Calculated properties

SiSeSF5 [Cm]; rVV10 (remark: doubtful: the cell and its end members may not have kept one structure); alloy formation enthalpy from the C2/m parent compounds SiSe$_{2}$F$_{5}$ and SiS$_{2}$F$_{5}$: -8.384 meV per atom